DFT results

| formula | symmetry | case | method | V/N [Å³/atom] |
|---|---|---|---|---|
| Hg₅MgS₃Se₃ | No. 156 | - | DFT (PBEsol) | 26.7 |
| GaAl₂P₃ (gallium aluminum phosphide) | No. 156 | - | r²SCAN+D3(BJ)-ATM | 20.3 |
| In3Ga4N2As5 | R3m | - | r2SCAN meta-GGA | 21.5 |
| Sr₂ZrTiO₆ (strontium zirconium titanium oxide) | No. 123 | - | r2SCAN meta-GGA | 13.2 |
| Mo₃VSe₈ (molybdenum vanadium selenide) | No. 25 | - | r²SCAN+D3(BJ) | 20.3 |
| CdZn₃O₄ (cadmium zinc oxide) | No. 6 | -3% biaxial strain in the (001) plane | DFT (PBE) | 13.1 |
| Ga₂Ag₂Se₃Te | No. 156 | - | PBE+D3(BJ) | 27.3 |
| YSc₂AlN₄ (yttrium scandium aluminum nitride) | No. 12 | -1% biaxial strain in the (100) plane | DFT (PBE) | 11.5 |
| HfZrSn₂O₈ (hafnium zirconium tin oxide) | No. 82 | - | SevenNet-0 (machine-learned potential) | 11.8 |
| Al₃GaAsSb₃ | No. 160 | - | SevenNet-l3i5 (machine-learned potential) | 28.4 |
| Mo-Re compound MoRe₃ | No. 139 | - | DFT (PBE) | 15.2 |
| Pb2ZrTiO6 | Pmm2 | - | DFT (PBE) | 14.4 |
| Pt₂GeSi | No. 123 | at 8 GPa | PET-OMat-S (machine-learned potential) | 14.9 |
| MoWS₂Se₂ | No. 156 | +2% biaxial strain in the (0001) plane | PBE+D3(BJ) | 19.1 |
| SnBi₂Te₄ (tin bismuth telluride) | No. 119 | +0.5% uniaxial strain along [001] | rev-vdW-DF2 | 36.8 |
| MnFe2Ni | P4/mmm | -1% uniaxial strain along [001] | MEAM (force field) | 11.8 |